HSEsol run on ScFeCl6 (scandium iron chloride) (space group R3), freestanding sheet, 2-layer slab finished: largest on-site spin moment = 4.091 Bohr magnetons